Computed values

According to DFT-r2SCAN, GaFeCo2 [Fm-3m] has an elongation of the equilibrium shape of 1, a flatness of the equilibrium shape of 1, a mean surface energy of the equilibrium shape of 2.313 J/m², a formation energy of a 5 nm particle of -0.046 eV per atom and a sphericity of the equilibrium shape of 0.96.
At the vdW-DF3-opt2 level, rhombohedral germanium telluride shows a magnetic moment of 0.00 μB per atom.
At the r2SCANh level, MgSnS3O12 [R3] (no spin) shows a formation energy of -1.74 eV per atom.
At the DFT-HSE06 level, Sr2AlNbO6 (strontium aluminum niobate) [Fm-3m] shows a theoretical band gap of 4.52 eV.